{"compound": "pristine (001) facet of m-HfO2", "system": "surface Hf atom (bonded to 6 O and H; 1.0 Å below the adsorbate-free surface's top heavy atom) beside reacted SiH4 (split into SiH3 (on Hf and O) and H (on Hf)), adsorption density 0.95 nm⁻²", "method": "r2SCAN on r2SCAN+rVV10 geometries", "remark": "the surface is metastable, as it has a lower form; other products may be lower", "Bader charge of Hf (ground state) [e]": 2.58, "Bader charge of Hf (with the core hole, counting its charge) [e]": 2.69}